GGA-PBEsol run on ruthenium metal (P6_3/mmc), Sn impurity on the (0001) surface, unreconstructed, with the B step (close-packed, with a triangular microfacet), on the vicinal (01-19) surface with terraces 10.5 Å wide on average, between A and B steps in turn, one Sn per 8.1 Å of step, with Sn attached to the step as an adatom finished: Δz above the unrelaxed step-edge atoms = 0.09 Å, signed horizontal distance from the ideal, unrelaxed step edge (downhill positive) = 2.34 Å, minimum Sn-Ru distance = 2.74 Å
non-spin-polarized r2SCAN+rVV10//rev-vdW-DF2 in VASP run on the reaction H2* + Cl* → HCl* + H* on β-Mo2N(001) (remark: the same calculation in rev-vdW-DF2 missed its lab check; these minima needn't be the lowest) finished: forward reaction barrier relative to the local minimum directly before the TS = 1.877 eV, reverse activation barrier from the local minimum immediately after the transition state = 0.030 eV
r²SCAN run on amorphous Ga-Zn-O with Ga:Zn = 5:1, Ga atom (neighbours O at 1.82, 1.83 and 1.89 Å; nearest metal Ga at 2.72 Å; 1.71 Å from the defect) with the most spin in its sphere at an O vacancy (charge +1; the missing O was bonded to 3 Ga; nearest metals Ga at 1.6 Å, Ga at 1.7 Å, Ga at 2.6 Å, Ga at 3.3 Å and Ga at 3.4 Å) (remark: a learned potential made the glass; the structure isn't a minimum in HSE06; this form is never the stable one in HSE06) finished: Ns↑ − Ns↓ in the atom's PAW sphere = 0.048 electrons, on-site p spin magnetisation within the PAW radius = 0.086 electrons, local d spin magnetization in the PAW sphere = 0.011 electrons
transition-state theory on optB88-vdW//r2SCAN+rVV10 run on bare W(110), reaction Ru(EtCp)2 → Ru(EtCp)* + EtCp* (Ru(EtCp)2 = bis(ethylcyclopentadienyl)ruthenium) at a full inhibitor layer of butanal (bound by butanal → C4H7O* + ½ H2; 4.0 per nm²), 1.48 nm² cell, gas at 10 Pa (remark: not checked against measurements; from a constrained structure, not a true saddle; the inhibitors move aside, over an unknown barrier; with estimated vibrations) finished: log10 of the rate constant from the adsorbed state in s⁻¹ at 250 °C = -40.4
r2SCAN ΔSCF on r2SCAN+rVV10 geometries run on amorphous SiO2 after drying, with 1.4 free OH/nm² and exposed, strained Si centers, C atom (in CO; bonded to O, and to O and Si of the surface) of reacted CO (inserted into a surface Si-O bond), coverage 0.69 per nm² (remark: not checked against measurements; one small patch, and a learned potential made the glass; the surface is metastable, as it has a lower form; other products may be lower) finished: C 1s XPS shift due to initial-state effects, relative to O-bound C in CO vapor = 1.25 eV
r2SCAN+rVV10 run on a free-standing (010) film of 6 cation layers cut from monoclinic (P21/c) HfO2, 1×2 cell, bare (remark: the same calculation in HSE06 missed its lab check; the k-mesh can miss a band edge) finished: ionization energy from the bulk VBM averaged over both surfaces = 8.27 eV
RPBE//r2SCAN+rVV10 run on a-Si3N4 surface model with 4.3 NH2 sites and 4.3 NH sites per nm², etch step (*N)3Si(OH) + H2O(g) → (*N)2Si(OH)2 + *NH (H2O breaking the Si-N back bond, with a neighbouring group of the surface as the proton's relay), at the Si that starts bonded to O at 1.65, N at 1.74, N at 1.75 and N at 1.77 Å, whose 1.75 Å bond breaks, 1.16 nm² cell (remark: not checked against measurements; one patch of a glass that a learned potential made; one site of one small amorphous model; the surface is metastable, as it has a lower form) finished: pre-reaction adsorption energy (negative = favorable) = -0.16 eV, E(product) − E(separated reactants) at the best site found = -0.08 eV
HSE06 ΔSCF on r2SCAN geometries run on underdense amorphous InGaZnO4 of density 4.75 g/cm³, Ga atom (with a share of the trapped electrons; neighbours O at 1.87, 1.89 and 1.94 Å; nearest metal In at 2.95 Å; 1.7 Å from the defect) at an O vacancy (charge 0; the missing O was bonded to 1 In, 1 Ga and 1 Zn; nearest metals In at 1.7 Å, Ga at 1.7 Å, Zn at 2.4 Å, Ga at 3.0 Å and Zn at 3.7 Å) (remark: not checked against measurements; a learned potential made the glass) finished: EB(Ga 2p) − ⟨EB(Ga 2p, defect-free film)⟩ = -0.17 eV
RPBE//rev-vdW-DF2 run on the reaction CH3NCH* → CH2NCH* + H* on Si-terminated IrSi(011) (axes b < a < c) (remark: not checked against measurements) finished: surface reaction energy ΔE, each adsorbate in its own cell = 0.81 eV
rev-vdW-DF2 run on Hf-site Re in free-standing 1T-HfSe2 single layer (remark: a lower bound, as the guest's own compounds aren't counted; not checked against measurements) finished: neutral-state formation energy at Hf-rich chemical potentials, with hexagonal close-packed rhenium as the Re source = 4.49 eV, neutral-state formation energy at Se-rich chemical potentials, with hexagonal close-packed rhenium as the Re source = 0.67 eV
ωB97M-V//r2SCAN+rVV10 run on HF on 1 ML Cl-capped Si(111) (one Cl atop each top Si), coverage 0.87 per nm², intact (remark: not checked against measurements) finished: adsorption energy, defined as E(adsorbate/surface) − E(surface) − E(free adsorbate) = -0.14 eV
PBE0-D3(BJ)//ωB97X-D3(BJ) run on the gas-phase dissociative electron attachment e⁻ + GaClI → GaCl⁻ + I (remark: not checked against measurements) finished: thermodynamic threshold energy at 0 K = 0.77 eV
r2SCAN+rVV10 run on a shorted capacitor of polar (Pca21) Hf0.5Zr0.5O2 (001) between Mo(110) electrodes, 8 cation planes thick, ordered alloy, bcc Mo strained to fit the film, abrupt single-domain model, polarization counted from cubic fluorite, with 1/2 O removed for each outermost cation at its top interface, polarized away from the top interface (remark: the same calculation in HSE06 missed its lab check) finished: EC − EF at the interface that the polarisation points away from = 1.48 eV, electron barrier Φe at the interface with positive bound polarization charge = 1.45 eV, p-type Schottky barrier with polarisation pointing away from the interface = 3.13 eV, hole injection barrier at the electrode to which the polarization points = 3.17 eV
ωB97M-V//ωB97X-D3(BJ) run on gas-phase reaction GaH⁻ → Ga⁻ + H (remark: not checked against measurements; an atom's spin-orbit lowering may be too small; more diffuse functions might bind the anion more) finished: energy of dissociation at 0 K = 2.67 eV
optB88-vdW//r2SCAN+rVV10 run on amorphous WO3 with 4.1 OH per nm² (a model of tungsten's native oxide), tricarbonyl(trimethylenemethane)ruthenium adsorbed on a full inhibitor layer of butylphosphonic acid (bound by BuPO3H2 + OH* → PC4H10O3* + H2O; 1.4 per nm²), 1.46 nm² cell (remark: not checked against measurements; one patch of a glass that a learned potential made) finished: molecular adsorption energy (negative if bound) = -0.96 eV
PBE0-D3(BJ)/SMD//B3LYP-D4 run on aqueous cleavage of the Si-Cl bond of Si(OSiH3)2(OH)-Cl (a cluster model of SiO2 with leftover Cl) by F⁻, 3 further explicit waters, etchant at 1 mol/L, associative path (remark: this method missed its lab check) finished: ΔGRC relative to isolated reactants (T = 25 °C) = 18.5 kJ mol⁻¹, Gibbs free energy of the first transition state (Si-F bond formation) relative to the separated reactants at 25 °C = 33.8 kJ mol⁻¹, free energy of the adduct intermediate relative to the isolated reactants at 25 °C = -2.7 kJ mol⁻¹, Gibbs free energy change ΔG on going from the separated reactants to the second TS (Si–Cl scission) at 25 °C = 2.3 kJ mol⁻¹, product-complex free energy at 25 °C, referenced to the free reactants = -48.7 kJ mol⁻¹
CCSD(T)//ωB97X-D3(BJ) run on gaseous CF2Br2, name: dibromodifluoromethane finished: vertical ionization energy = 11.04 eV, first adiabatic ionization energy = 10.69 eV
ωB97M-V/C-PCM//B3LYP-D4 run on cleavage of the Si–N bond of SiF2-NH in cyclic SiF2NH(SiH2NH)2, a cluster model for silicon nitride, by aqueous HF2⁻, 3 further explicit waters, etchant at 1 mol/L, associative path (remark: this method missed its lab check) finished: ΔGRC relative to isolated reactants (T = 25 °C) = 31.4 kJ mol⁻¹, G_rel of the Si–F bond-forming, H-transfer transition state TS1 (25 °C, zero at separated reactants) = 48.0 kJ mol⁻¹, ΔG for forming the first intermediate, an adduct, from the separate reactants at 25 °C = 20.3 kJ mol⁻¹, free energy of the second transition state (Si–O bond formation and hydrogen transfer) with respect to the isolated reactants at 25 °C = 62.0 kJ mol⁻¹, ΔG of the second intermediate vs. separated reactants (adduct, 25 °C) = -1.6 kJ mol⁻¹, Gibbs free energy change from the isolated reactants to the third transition state (coupled Si-N cleavage and H transfer) at 25 °C = 9.5 kJ mol⁻¹
RPBE-D3//r2SCAN+rVV10 run on H adsorption on bare α-Al2O3(0001), coverage 0.73 per nm² (remark: not checked against measurements) finished: adsorption energy, defined as E(adsorbate/surface) − E(surface) − E(free adsorbate) = -1.20 eV, adsorption energy relative to ½ H2 = 1.09 eV
PBE0-D3(BJ)//ωB97X-D3(BJ) run on dissociative electron capture by gaseous MoHF3 to give MoHF2⁻ and atomic fluorine (remark: not checked against measurements) finished: thermodynamic threshold energy at 0 K = 3.77 eV
rev-vdW-DF2//r2SCAN+rVV10 run on bare TiN(100), reaction RuCp2 → C10H9Ru* + H* (by C-H scission, on the surface's metal atoms; RuCp2 = bis(cyclopentadienyl)ruthenium) at a full inhibitor layer of 3-hexyne (bound by hexyne → C6H9* + ½ H2; 2.8 per nm²), 1.78 nm² cell (remark: not checked against measurements) finished: ΔE, separated reactants → adsorbed products = 1.90 eV
r2SCAN with HSE06 band edges run on zinc-blende CdS (F-43m), interstitial B (remark: a lower state may be missing) finished: highest stable defect charge state = 3 e, lowest stable defect charge state = 0.00 e
r²SCAN run on S substituting for Mo at the coincidence interface of tetragonal MoSi2(110) with Si-terminated 3C-SiC(111), one solute atom per 0.71 nm², matched at 4:9 surface cells, rotated by 0.1°, SiC strained by -2% and -2.3% (remark: this method missed its lab check; an idealized interface, with no sites tried inside the SiC) finished: change in ideal work of separation per segregant atom, Rice-Wang thermodynamic model, segregant on the MoSi2 fracture surface (negative if embrittling) = -1.63 eV, W_sep(segregated) − W_sep(clean) per unit area, solute on the MoSi2 fracture surface = -0.37 J/m^2
binary-encounter-Bethe (BEB) theory on Hartree-Fock orbitals with an ωB97M-V threshold run on gaseous Zr(NH2), name: amidozirconium (remark: not checked against measurements; Hartree-Fock's electronic state may differ from DFT's; a ground state's spin is unsure) finished: total electron impact ionisation cross-section at 50 eV = 9.00 Å², total electron impact ionisation cross-section at 70 eV = 8.80 Å², total electron impact ionisation cross-section at 100 eV = 8.14 Å², total electron impact ionisation cross-section at 200 eV = 6.12 Å², total electron impact ionisation cross-section at 500 eV = 3.48 Å², total electron impact ionisation cross-section at 1000 eV = 2.09 Å²